DFT results

A-site-ordered perovskite CaCu3V4O12 by r²SCAN, from the Fermi surface → mean plasma frequency 2.03 eV
NiGeTe (space group Pca2_1) by r²SCAN, from the Fermi surface → mean plasma frequency 1.71 eV
NiCoFe2Se8 (space group P21/c) by r²SCAN+rVV10, from the Fermi surface → mean plasma frequency 0.79 eV
delta-dinickel silicide by r²SCAN, from the Fermi surface → mean plasma frequency 4.38 eV [experiment: plasma energy 2.4 eV (optical)]